Formula  Symmetry  System  Theory  Remark  Result
beta-trisilicon tetranitride  -  Al_Si-V_N complex, charge state +2, at the N site with 3 Si neighbors at 1.73 Å  r2SCAN meta-GGA  such values missed their lab check  initial-state N 1s binding-energy shift from the perfect crystal (mean over 2 atoms 3.8 Å from the defect's centre) 1.64 eV; initial-state N 1s binding-energy shift from the perfect crystal (one atom 4.0 Å from the defect's centre) 1.90 eV
wurtzite gallium mononitride  P63mc  Mg_Ga-V_N complex, q = +2  r2SCAN meta-GGA  such values missed their lab check  initial-state N 1s binding-energy shift from the perfect crystal (mean over 2 atoms 2.4 Å from the defect's centre, the lower in value of 2 sorts there) 0.00 eV; initial-state N 1s binding-energy shift from the perfect crystal (one atom 2.4 Å from the defect's centre, the higher in value of 2 sorts there) 0.08 eV; initial-state N 1s binding-energy shift from the perfect crystal (mean over 3 atoms 3.4 Å from the defect's centre) 1.10 eV; initial-state N 1s binding-energy shift from the perfect crystal (mean over 2 atoms 4.2 Å from the defect's centre) 1.12 eV
wurtzite aluminium nitride  P63mc  N_i defect, q = -3  r2SCAN meta-GGA  such values missed their lab check  initial-state N 1s binding-energy shift from the perfect crystal (one atom 0.0 Å from the defect's centre) -3.62 eV; initial-state N 1s binding-energy shift from the perfect crystal (one atom 2.4 Å from the defect's centre) -3.67 eV; initial-state N 1s binding-energy shift from the perfect crystal (mean over 2 atoms 2.5 Å from the defect's centre, the lower in value of 2 sorts there) -2.16 eV; initial-state N 1s binding-energy shift from the perfect crystal (mean over 2 atoms 2.5 Å from the defect's centre, the higher in value of 2 sorts there) -1.98 eV; initial-state N 1s binding-energy shift from the perfect crystal (one atom 2.8 Å from the defect's centre) -1.62 eV; initial-state N 1s binding-energy shift from the perfect crystal (mean over 2 atoms 3.4 Å from the defect's centre) -1.14 eV